First-principles data

Calculations on In₂AlGaSSe₃ in P3m1, No. 156 with PBE+D3(BJ) yield a unit cell dimension a of 3.832 angstrom, a c-axis lattice parameter of 16.30 angstrom, a density of 4.769 g/cm³, an average nearest-neighbor distance of 2.531 angstrom, a mean bond length at the Ga site for 4-fold coordination of 2.525 angstrom and a mean bond length at the Al site for 4-fold coordination of 2.458 angstrom.
With DFT-PBEsol, we obtain for In on the Zn site (In_Zn) in Cd₂ZnTe₃ in Cm, No. 8 (1 in every 5 substituted) a unit cell dimension a of 7.848 angstrom, a b of 13.55 angstrom, a c-axis lattice parameter of 4.538 angstrom, an average distance from the dopant site to its 4 nearest neighbors of 2.911 angstrom and an atomic volume change ΔΩ/Ω0 of 2.646 %.
Calculations on Si substituting for Al (site 2 of 2) in Ga6Al2TeSe7 in P3m1 (16.7% Si) with PBE+D3(BJ) yield a unit cell dimension a of 3.812 angstrom, a c-axis lattice parameter of 31.99 angstrom, an average distance from the dopant site to its 4 nearest neighbors of 2.449 angstrom and an atomic volume change ΔΩ/Ω0 of -0.281 %.
With DFT-PBE, we obtain for Sb on the Te site (Sb_Te) (next to 2 Cd, 1 Mg and 1 Zn) in Mg₂Cd₃ZnTe₆ in C222, No. 21 (x_Sb = 8.33%) a unit cell dimension a of 6.487 angstrom, a b of 19.70 angstrom, a c-axis lattice parameter of 6.476 angstrom, an average distance from the dopant site to its 4 nearest neighbors of 2.771 angstrom and an atomic volume change ΔΩ/Ω0 of 0.076 %.
Calculations on Te on the Cl site (Te_Cl) in Ti₂N₂ClBr in R3m, No. 160 (1 in every 4 substituted) with PBE+D3(BJ) yield a unit cell dimension a of 3.399 angstrom, a c-axis lattice parameter of 28.41 angstrom, an average distance from the dopant site to its 6 nearest neighbors of 3.051 angstrom and an atomic volume change ΔΩ/Ω0 of 3.199 %.
With DFT-PBE, we obtain for layered hexagonal aluminum nitride a unit cell dimension a of 3.316 angstrom and a c-axis lattice parameter of 4.200 angstrom.
With DFT-PBEsol, we obtain for Ta on the Zr site (Ta_Zr) in rock-salt zirconium carbide in Fm3̄m, No. 225 (x_Ta = 6.25%) a unit cell dimension a of 4.655 angstrom, an average distance from the dopant site to its 6 nearest neighbors of 2.272 angstrom and an atomic volume change ΔΩ/Ω0 of -1.057 %.
With DFT-r2SCAN, we obtain for In₂Ga₂P₃As in R3m, No. 160 a unit cell dimension a of 4.045 angstrom and a c-axis lattice parameter of 39.91 angstrom.
Calculations on P on the N site (P_N) in wurtzite boron nitride (1 in every 18 substituted) with DFT (LDA) yield a unit cell dimension a of 2.568 angstrom, a c-axis lattice parameter of 4.251 angstrom, an average distance from the dopant site to its 4 nearest neighbors of 1.781 angstrom and an atomic volume change ΔΩ/Ω0 of 5.028 %.
Calculations on Sb on the P site (Sb_P) in GaP (gallium phosphide) (1 in every 27 substituted) with DFT-r2SCAN yield a unit cell dimension a of 5.477 angstrom, an average distance from the dopant site to its 4 nearest neighbors of 2.544 angstrom and an atomic volume change ΔΩ/Ω0 of 1.387 %.
Calculations on HfZrO₄ (HZO) in P2₁, No. 4 with DFT-PBEsol yield a unit cell dimension a of 5.026 angstrom, a b of 5.046 angstrom, a c-axis lattice parameter of 5.232 angstrom, a density of 8.352 g/cm³, an average nearest-neighbor distance of 2.061 angstrom and a ∠(a, c) of the conventional cell of 90.00 degrees.
Calculations on tetragonal tungsten disilicide with DFT-PBE yield a unit cell dimension a of 3.228 angstrom, a c-axis lattice parameter of 7.869 angstrom, a density of 9.720 g/cm³, an average nearest-neighbor distance of 2.613 angstrom and a closest atom–atom distance of 2.605 angstrom. Measurements on WSi2 (I4/mmm) find a = 3.21 Å (MoSi2 type) and a density of 9.8 g/cm³.
With DFT-r2SCAN, we obtain for NaCl-type rubidium bromide a unit cell dimension a of 6.927 angstrom. In experiments on it, a = 6.85 Å (rock-salt, 298 K).
With DFT-PBEsol, we obtain for RuCoGeSi in P2₁, No. 4 a unit cell dimension a of 4.631 angstrom, a b of 4.613 angstrom, a c-axis lattice parameter of 4.694 angstrom, a density of 8.636 g/cm³, an average nearest-neighbor distance of 2.358 angstrom and a ∠(a, c) of the conventional cell of 90.36 degrees.
With DFT (LDA), we obtain for Mn on the Ni site (Mn_Ni) (site 2 of 2) in CoNi₃Si₈ in P4/mmm, No. 123 (1 in every 12 substituted) a unit cell dimension a of 3.754 angstrom, a c-axis lattice parameter of 10.63 angstrom, an average distance from the dopant site to its 8 nearest neighbors of 2.279 angstrom and an atomic volume change ΔΩ/Ω0 of -0.191 %.
Calculations on Ge3Si in P63mc (under -1.6% of biaxial strain in the (0001) plane) with DFT-PBEsol yield a unit cell dimension a of 3.903 angstrom and a c-axis lattice parameter of 13.07 angstrom.